6H-SiC (P63mc)
functional: PBE
remark: doubtful: it includes the strain energy of another functional's geometry
energy per atom referenced to the R3m structure: -0.26 meV per atom